Computed values

CaBi2O6 (2-1-11) [P-31m] by r²SCAN => E_surf 0.85 J/m^2
Ti3CuSi3 (113) [Cmcm] by r²SCAN => E_surf 1.86 J/m^2
Ba4Pt6O19 (110) [I23] by r²SCAN => E_surf 1.26 J/m^2
AcOI [P4/nmm], (001) surface by r²SCAN+rVV10 => E_surf 0.14 J/m^2
ScNi3 (110) [P-4m2] by r²SCAN => E_surf 2.15 J/m^2
Ni2GeSi [Pmn21], (101) surface, no spin by LDA => E_surf 1.78 J/m^2
Heusler Fe2MnSi (331) by r²SCAN => E_surf 2.50 J/m^2
K3VO3(O2) [Cm], (110) face by r²SCAN => E_surf 0.34 J/m^2
Th4Ir3 (332) [I-43d] by r²SCAN => E_surf 1.28 J/m^2
Zr2NbVSi2 (110) [P-4m2] by r²SCAN => E_surf 2.32 J/m^2
Gd3Al5O12 garnet (100) by r²SCAN (remark: may be polar) => E_surf 2.39 J/m^2
CuMgGaSe3 (110) [Cc] by r²SCAN+rVV10 => E_surf 0.65 J/m^2